HfO2 with the monoclinic P21/c structure, Sr acceptors on 6.25% of the cation sublattice, O-site vacancies (3.12%) providing charge compensation, on a (111) polar-phase template at 0% epitaxial strain, in its own energetically favored orientation, one Hf30Sr2O62 quasirandom configuration / r2SCAN+rVV10 (remark: the monoclinic phase is strongly distorted) / mean Born effective charge of Sr: 2.61 e / mean Born effective charge of Hf: 5.12 e / mean Born effective charge of O: -2.56 e
polar orthorhombic (Pca21) HfO2 with Sr on 3.12% of the cation sites and compensating vacancies on 1.56% of the O sites, film orientation (001), -1% biaxial strain, Hf31SrO63 simulation cell, one quasi-random structure / r2SCAN+rVV10 / mean Born effective charge of Sr: 2.67 e / mean Born effective charge of Hf: 5.17 e / mean Born effective charge of O: -2.59 e
strontium-doped tetragonal Hf0.5Zr0.5O2 (space group P42/nmc) with Sr on 3.12% of its cation sites and compensating vacancies on 1.56% of its O sites, on a (111) polar-phase template at +2% epitaxial strain, in its own energetically favored orientation, one Zr16Hf15SrO63 quasirandom configuration / r2SCAN+rVV10 (remark: the tetragonal cell is distorted, and is tetragonal only on average) / mean Born effective charge of Sr: 2.58 e / mean Born effective charge of Hf: 5.23 e / mean Born effective charge of Zr: 5.36 e / mean Born effective charge of O: -2.65 e
P21/c ZrO2 with 6.25% of the cations replaced by Sr and 6.25% by Mo, 0 GPa, Zr28Sr2Mo2O64 quasirandom supercell, single configuration / r2SCAN+rVV10 / mean Born effective charge of Sr: 2.65 e / mean Born effective charge of Zr: 5.36 e / mean Born effective charge of Mo: 6.58 e / mean Born effective charge of O: -2.63 e